DFT results

| formula | space group | system | functional | remark | isotropic ¹³C hyperfine coupling a [MHz] | axial ¹³C hyperfine coupling b (A∥ = a + 2b) [MHz] |
|---|---|---|---|---|---|---|
| 4H-SiC | #186 | N at an interstitial site (Nᵢ), 4H polytype, charge +2, spin 1/2, about Cs symmetry, nucleus: C with 4 Si at 1.83 to 1.90 Å, 2.71 Å from the atom with the most spin, mean of 2 alike | r²SCAN on HSE06 geometries | in a test radical the isotropic part was over 25% off the all-electron value | 9.71 | 2.30 |